DFT results

With DFT (r2SCAN), we obtain for LiSr4B3N6 (space group Im-3m) a formation energy from the elements of -1.28 eV atom⁻¹. Calculations on NaBaBr3 (space group Cmcm) with DFT (r2SCAN) yield a formation energy from the elements of -2.23 eV atom⁻¹. With DFT (r2SCAN), we obtain for RhPb4 (space group I422) a formation energy from the elements of -0.01 eV atom⁻¹. With r²SCAN+rVV10, we obtain for Li12(PO2S2)(PO4)3 (space group Cm) a formation energy from the elements of -2.38 eV atom⁻¹. Calculations on Tl5S2I (space group P4/mbm) with r²SCAN+rVV10 yield a formation energy from the elements of -0.46 eV atom⁻¹. Calculations on LaRhSbO (space group P4/nmm) with DFT (r2SCAN) yield a formation energy from the elements of -2.05 eV atom⁻¹. Calculations on CaCoGe2 (space group Cmcm) with DFT-PBEsol yield a formation energy from the elements of -0.51 eV atom⁻¹. With DFT (r2SCAN), we obtain for Ca2H2Te (space group P-3m1) a formation energy from the elements of -1.07 eV atom⁻¹. With r²SCAN+rVV10, we obtain for GeBrF (space group Pnma) a formation energy from the elements of -1.35 eV atom⁻¹. With r²SCAN+rVV10, we obtain for NbOI2 (space group C2) a formation energy from the elements of -1.47 eV atom⁻¹. With r²SCAN+U, we obtain for YNiO3 (space group R-3) a formation energy from the elements of -2.46 eV atom⁻¹. Calculations on ThAgAsO (space group P4/nmm) with DFT (r2SCAN) yield a formation energy from the elements of -2.05 eV atom⁻¹. Calculations on Y2Th2FeC3 (space group Immm) with DFT (r2SCAN) yield a formation energy from the elements of -0.34 eV atom⁻¹. Calculations on Zn2GaO2(BO3) (space group Pbam) with DFT (r2SCAN) yield a formation energy from the elements of -2.03 eV atom⁻¹. Calculations on Pt5Ga3 (space group Cmmm) with DFT (r2SCAN) yield a formation energy from the elements of -0.59 eV atom⁻¹. Calculations on CoF2 (space group P42/mnm) with r²SCAN+U yield a formation energy from the elements of -2.36 eV atom⁻¹. In experiments on CoF2 (P42/mnm), the formation enthalpy is -692 kJ/mol (single crystal, 298 K). Calculations on Ni3InH (space group Pm-3m) with DFT (r2SCAN) yield a formation energy from the elements of -0.14 eV atom⁻¹. Calculations on Mg2Al2Se5 (space group P-3m1) with r²SCAN+rVV10 yield a formation energy from the elements of -1.21 eV atom⁻¹. With DFT (r2SCAN), we obtain for ordered ThSb0.5P0.5 (space group R-3m) a formation energy from the elements of -1.43 eV atom⁻¹. Calculations on Th3Pt5H (space group P-62m) with DFT-PBEsol yield a formation energy from the elements of -0.97 eV atom⁻¹. With r²SCAN+rVV10, we obtain for Pb2HgO2Cl2 (space group C2/m) a formation energy from the elements of -1.21 eV atom⁻¹. Calculations on Tl2Ge2Se5 (space group C2/c) with r²SCAN+rVV10 yield a formation energy from the elements of -0.40 eV atom⁻¹. Calculations on RbLuHgSe3 (space group Cmcm) with r²SCAN+rVV10 yield a formation energy from the elements of -1.38 eV atom⁻¹. With DFT (r2SCAN), we obtain for Na7CdBC57 (space group P1) a formation energy from the elements of 0.02 eV atom⁻¹.